Within DFT (PBEsol), Y₂ScN₃ (P3̄m1, trigonal) is found to have a theoretical HOMO-LUMO gap of 0.000 eV.

ordered Cd₀.₄Zn₀.₆Se (112̄0) (R3m, rhombohedral) (8.2 Å film) was studied in WC (remark: doubtful: it includes the strain energy of another functional's geometry), where its surface energy per unit area equals 0.4 J/m².

Within DFT (PBEsol), a v_Ti× center in Mg₂TiRh₄In (P4/mmm, tetragonal) (32-atom cell) is found to have a density of states N(E) averaged over approximately EF ± 0.4 eV of 0.415 states/eV per atom.

Within DFT (PBEsol), NaHgF₃ (R3c, rhombohedral) is found to have an elastic stiffness coefficient c44 of 16.19 GPa, a polycrystalline Poisson's ratio ν (Hill average) of 0.355, an isotropic aggregate VP of 3.183 km s⁻¹, a S-wave velocity of the polycrystalline material of 1.508 km s⁻¹ and a Debye temperature ΘD from the average sound velocity of 204.9 K.

Within hybrid DFT (HSE06), a v_Hf× center in Hf₂Cr₃Mn (R3̄m, rhombohedral) (24-atom cell) is found to have a density of states N(E) averaged over approximately EF ± 0.4 eV of 0.629 states/eV per atom.

Within DFT (r2SCAN), MgZr₄Rh₅ (110) (P4/mmm, tetragonal) (9.2 Å film) is found to have a density of states N(E) averaged over approximately EF ± 0.2 eV of 0.522 states/eV per atom.

Within SevenNet-0 (machine-learned potential), LaTlSSe (112̄0) (R3m, rhombohedral) (10.7 Å film) is found to have a surface energy per unit area of 0.5 J/m².

NbCoSi (P6̄2m, hexagonal) was studied in optB88-vdW, where its density of states N(E) averaged over approximately EF ± 0.4 eV equals 0.872 states/eV per atom.

A S_At center (site 3 of 3) in TaAt₄ (C2/m, monoclinic) (1 in 24) was studied in rVV10, where its substitution energy E_sub equals -0.2 eV.

Within BLYP, ZrWCoSi₂ (100) (I4̄m2, tetragonal) (7.5 Å film) is found to have a density of states N(E) averaged over approximately EF ± 0.2 eV of 0.837 states/eV per atom, a spin polarization P close to the Fermi level of -0.27 % and a largest local spin magnetic moment μ_spin of 0.167 μB.

kesterite Cu₂ZnSnSe₄ was studied in SCAN+rVV10, where its theoretical HOMO-LUMO gap equals 0.026 eV.

Within rVV10, Li₅PbNb₂O₈ (P2, monoclinic) (far pair) (remark: doubtful: it includes the strain energy of another functional's geometry) is found to have an energy change ΔE on forming the pair from isolated defects of -0.494 eV.

Within DFT (r2SCAN), a Co_Ru center in CaRu₂Zn₂B (P4/mmm, tetragonal) (1 in 8) is found to have an a-axis length of 4.157 Å, a lattice constant c of 5.401 Å, an average distance from the dopant site to its 2 nearest neighbors of 2.023 Å and a per-atom volume change ΔV/V0 of -1.335 %.

hedyphane (Ca₂Pb₃As₃O₁₂Cl) was studied in MACE-MPA-0 (machine-learned potential), where its elastic stiffness coefficient c44 equals 25.89 GPa, its polycrystalline Poisson's ratio ν (Hill average) equals 0.296, its isotropic aggregate VP equals 4.064 km s⁻¹, its S-wave velocity of the polycrystalline material equals 2.189 km s⁻¹ and its Debye temperature ΘD from the average sound velocity equals 288.5 K.

Within DFT (r2SCAN), a v_Ba× center in BaYAgS₂Se (Cmcm, orthorhombic) (36-atom cell, from the pure elements) is found to have an E_f of 6.6 eV.

Within DFT (PBEsol), K4NiPdTe4 (C2/m) is found to have a S-wave velocity of the polycrystalline material of 1.504 km s⁻¹ and a Debye temperature ΘD from the average sound velocity of 159.5 K.